Computed values

PET-MAD-S 1.6 (machine-learned potential) predicts that CdHg5S2Se4 (P1) (+0.5% (001) biaxial strain) has an E_strain of 0.406 meV/atom and an average of the two in-plane principal stresses (tension taken as positive) of 0.397 GPa.

LAK predicts that HfMgSc (I4mm) has an average volume per atom of 23 Å³ per atom.

optB88-vdW predicts that stannite Cu2SiTe4Zn has a lowest optical-branch frequency at the BZ center (negative for an imaginary mode) of 52.49 1/cm.

DFT-LDA predicts that CuPt2 (I4/mmm) has a calculated energy gap of 0.0 eV.

N12 predicts that CuInSe2 (P3m1) has a formation enthalpy of -0.3 eV per atom. Experiment gives CuInSe2 (I-42d) a formation enthalpy of -200 kJ/mol.

DFT (PBEsol) predicts that CaMg2S3 (Immm) (remark: without LO-TO splitting) has a highest optical phonon frequency at Γ of 328 1/cm.

PET-OMat-S (machine-learned potential) predicts that Au2Ga2Sn (P-3m1) has a lowest optical-branch frequency at the BZ center (negative for an imaginary mode) of 35.40 1/cm.

MACE-MPA-0 (machine-learned potential) gives PtPdNi2Si2 (P4mm) (+1.6% uniaxial strain along [001]) an E_strain of 2.069 meV/atom and a uniaxial stress (tension positive) of 3.207 GPa.

MACE-MPA-0 (machine-learned potential) predicts that Al6PtSi2 (P-62m) has an elastic modulus C44 of 18.80 GPa, a polycrystalline Poisson's ratio ν (Hill average) of 0.395, a longitudinal sound speed in the polycrystalline material of 5.246 km s⁻¹, a S-wave velocity of the polycrystalline material of 2.183 km s⁻¹ and a θD from the mean sound velocity of 289.7 K.

DFT (PBEsol) predicts that B4PtRh3 (C222) (remark: doubtful: it relaxed to a cell whose proportions differ from the given one's by over 8%) has an average volume per atom of 13 Å³ per atom.

r²SCAN+SOC gives MoO3 (P63) (+2.4% biaxial strain in the (10-10) plane, other dimensions held) an E_strain of 8.414 meV/atom and an average of the two in-plane principal stresses (tension taken as positive) of 4.305 GPa.

HSE06 hybrid DFT gives Ba3HgN2O (P4/mmm) (remark: without LO-TO splitting) a highest optical phonon frequency at Γ of 586 1/cm.

DFT (PBEsol) gives Ag2B2SeTe3 (C2) (-1.5% (001) biaxial strain) a lowest optical-branch frequency at the BZ center (negative for an imaginary mode) of 31.19 1/cm.

DFT (PBEsol) predicts that NbPt2Rh2VZn2 (C222) (remark: doubtful: it relaxed to a cell whose proportions differ from the given one's by over 8%) has a calculated energy gap of 0.0 eV.

PET-OMAD-S (machine-learned potential) predicts that Ag2BaCaCu2 (P-3m1) has an elastic modulus C44 of 17.55 GPa, a polycrystalline Poisson's ratio ν (Hill average) of 0.323, a longitudinal sound speed in the polycrystalline material of 3.348 km s⁻¹, a S-wave velocity of the polycrystalline material of 1.713 km s⁻¹ and a θD from the mean sound velocity of 200.8 K.

DFT (PBEsol) gives NPdSc3 (I4/mcm) (cell parameters taken from Sc3PdO) an average DOS within approximately ±0.2 eV of the Fermi level of 1.061 states/eV per atom.

HSE06 hybrid DFT gives RhZnZr2 (Fm-3m) a calculated energy gap of 0.0 eV.

HSE12s predicts that GeMoO2 (R-3m) (remark: without LO-TO splitting) has a highest optical phonon frequency at Γ of 608 1/cm.

HSE06 hybrid DFT gives AgAl2S3I (Cm) (on the lattice of AgGa2S3I) a calculated Eg (direct) of 2.887 eV.

DFT (PBEsol) gives AuCs2I (Cmcm) a S-wave velocity of the polycrystalline material of 1.013 km s⁻¹ and a θD from the mean sound velocity of 92.97 K.

PET-OMAD-S+D3(BJ) (machine-learned potential) gives pyrochlore Lu2Ti2O7 (Fd-3m) (-1% uniaxial strain along [001]) an average volume per atom of 11 Å³ per atom.

r2SCAN meta-GGA gives Cu2NiSe2SiTe2 (C2) an average volume per atom of 22 Å³ per atom.

DFT (PBEsol) predicts that BaP2Rh2 (I4/mmm) has a bulk modulus of 97 GPa.

r²SCANh predicts that CdI4Na2 (Cmmm) has a calculated Eg (direct) of 3.579 eV.